amorphous HfO₂ surface with an OH density of 6.7 nm⁻², 1-hexene adsorbed, 1.19 nm² surface unit cell
functional: r²SCAN+rVV10
remark: one patch of a glass that a learned potential made
d(H_ads–Hf_surf), shortest: 3.04 Å
Q_Bader(adsorbate): 0.01 e